## H-terminated Si0.5Ge0.5(100)-(2×1) (one H per dimer atom), surface Ge atom (bonded to H, Si and Ge, and to S of the adsorbate; 0.1 Å below the adsorbate-free surface's top heavy atom) beside reacted SF4 (split into F3S (on Ge) and F (on Si)), areal coverage of 0.82 per square nanometer
r²SCAN+rVV10 results
remark: one random arrangement of the alloy; other products may be lower
interatomic distance between bonded Ge and H atoms: 1.55 angstrom
interatomic distance between bonded Ge and Si atoms: 2.40 angstrom
r(Ge-Ge): 2.42 angstrom
interatomic distance of the Ge-S bond (substrate to adsorbate): 2.33 angstrom

## MgO(100) surface without adsorbates, one impact of a neutral 25 eV H atom, θ = 0°, impact parameters 1.09 Å to the topmost O and 1.11 Å to the topmost Mg, T = 0 K, depth z positive into the slab from the highest host atom, z < 0 above it
r²SCAN molecular dynamics results
remark: one trajectory, not a mean
nearest-neighbor distance of the projectile at t = 5.8 fs: 1.07 angstrom
nearest-neighbor distance of the projectile at t = 6.7 fs: 1.12 angstrom
nearest-neighbor distance of the projectile at t = 13.2 fs: 1.61 angstrom
nearest-neighbor distance of the projectile at t = 18.4 fs: 0.80 angstrom
nearest-neighbor distance of the projectile at t = 20.2 fs: 1.24 angstrom
nearest-neighbor distance of the projectile at t = 27.8 fs: 1.48 angstrom